WMo2S6 (Cm) (-0.75% uniaxial strain along [010]) was studied in optB88-vdW, where its strain-induced change in total energy equals 0.679 meV per atom and its tension-positive uniaxial stress equals -1.584 GPa.
LiCrO2 (C2/m) was studied in DFT-r2SCAN, where its magnetization M equals 0.00 μB per atom.